Computed values

amorphous Ga2O3, O atom (bonded to 3 Ga; 2.85 Å from the defect) at interstitial H (charge +1; as a hydroxyl; nearest metals Ga at 2.4 Å, Ga at 2.5 Å, Ga at 3.0 Å, Ga at 3.3 Å and Ga at 3.4 Å)
functional: r2SCAN
remark: such values missed their lab check; a learned potential made the glass
quadrupole coupling C_Q of ¹⁷O: 6.39 MHz
field-gradient asymmetry η: 0.24

amorphous InGaZnO₄ (a-InGaZnO₄), O atom (bonded to 1 Ga and 3 Zn; 2.26 Å from the defect) at an O vacancy holding two H (charge +2; as one H on metal and a hydroxyl; the missing O was bonded to 3 In and 1 Zn; nearest metals In at 2.0 Å, In at 2.3 Å, In at 2.4 Å, Zn at 2.4 Å and Zn at 3.0 Å)
functional: HSE06 on r2SCAN geometries
remark: such values missed their lab check; a learned potential made the glass
quadrupole coupling C_Q of ¹⁷O: -2.73 MHz

a-In-Zn-O (cation ratio In:Zn = 2:1), O atom (bonded to 4 In; 3.86 Å from the defect) at an O vacancy (charge 0; the missing O was bonded to 2 In and 2 Zn; nearest metals In at 1.7 Å, Zn at 2.2 Å, In at 2.4 Å, Zn at 2.6 Å and Zn at 3.3 Å)
functional: LAK on r2SCAN geometries
remark: such values missed their lab check; a learned potential made the glass
quadrupole coupling C_Q of ¹⁷O: 3.35 MHz

amorphous In-Ga-Zn oxide (In:Ga:Zn = 4:2:3), O atom (bonded to 1 In, 1 Ga and 2 Zn at 1.84 to 2.49 Å), defect-free, quenched sample 1
functional: r2SCAN with semicore states
remark: such values missed their lab check; a learned potential made the glass; the sign means little, as η is near 1
quadrupole coupling C_Q of ¹⁷O: 2.81 MHz

amorphous In-Ga-Zn oxide (In:Ga:Zn = 1:1:2), O atom (bonded to 2 In and 2 Zn; 3.36 Å from the defect) at an O vacancy holding one H (charge -1; as H on metal; the missing O was bonded to 1 Ga and 2 Zn; nearest metals Ga at 1.8 Å, Zn at 2.0 Å, Zn at 2.6 Å, Zn at 3.2 Å and Zn at 3.7 Å)
functional: LAK on r2SCAN geometries
remark: such values missed their lab check; a learned potential made the glass; it may ionize in a larger cell; metals trap two of the electrons, and in HSE06 such forms are almost never as stable as charge +1; includes a lasting rearrangement of the glass
quadrupole coupling C_Q of ¹⁷O: 2.39 MHz

a-In-Ga-O (cation ratio In:Ga = 1:1), O atom (bonded to 3 In and 1 Ga; 3.90 Å from the defect) at interstitial H (charge -1; as a hydroxyl; nearest metals Ga at 2.4 Å, Ga at 2.5 Å, In at 2.7 Å, In at 2.7 Å and Ga at 2.7 Å)
functional: r2SCAN
remark: such values missed their lab check; a learned potential made the glass; metals trap two of the electrons, and in HSE06 such forms are almost never as stable as charge +1; includes a lasting rearrangement of the glass
quadrupole coupling C_Q of ¹⁷O: 2.18 MHz
field-gradient asymmetry η: 0.83

amorphous In-Ga-Zn oxide (In:Ga:Zn = 10:1:1), O atom (bonded to 3 In and 1 Ga; 3.49 Å from the defect) at interstitial H (charge +1; as a hydroxyl; nearest metals Zn at 2.2 Å, In at 2.6 Å, In at 2.7 Å, In at 2.8 Å and In at 2.9 Å)
functional: LAK on r2SCAN geometries
remark: such values missed their lab check; a learned potential made the glass
quadrupole coupling C_Q of ¹⁷O: -1.85 MHz

non-crystalline In–Ga–Zn oxide with [In]:[Ga]:[Zn] = 5:1:3, O atom (bonded to 2 In and 1 Zn at 1.90 to 2.08 Å), non-defective cell, melt-quench realization 3
functional: HSE06 on r2SCAN geometries
remark: such values missed their lab check; a learned potential made the glass
quadrupole coupling C_Q of ¹⁷O: 3.57 MHz

non-crystalline In–Ga–Zn oxide with [In]:[Ga]:[Zn] = 1:1:4, O atom (bonded to 1 Ga and 2 Zn; 2.69 Å from the defect) at an O vacancy holding two H (charge 0; as two H on metals; the missing O was bonded to 1 In and 3 Zn; nearest metals Zn at 1.9 Å, Zn at 2.1 Å, Zn at 2.3 Å, In at 2.6 Å and Zn at 3.1 Å)
functional: LAK on r2SCAN geometries
remark: such values missed their lab check; a learned potential made the glass
quadrupole coupling C_Q of ¹⁷O: 4.69 MHz

non-crystalline In–Ga–Zn oxide with [In]:[Ga]:[Zn] = 2:1:1, O atom (bonded to 1 In and 3 Zn; to 1 In, 1 Ga and 2 Zn without the defect; 3.02 Å from the defect) at an O vacancy holding one H (charge +1; as H on metal; the missing O was bonded to 1 In, 1 Ga and 1 Zn; nearest metals Zn at 1.7 Å, In at 2.1 Å, Ga at 2.5 Å, Ga at 3.0 Å and Zn at 3.6 Å)
functional: HSE06 on r2SCAN geometries
remark: such values missed their lab check; a learned potential made the glass; includes a lasting rearrangement of the glass
quadrupole coupling C_Q of ¹⁷O: 3.67 MHz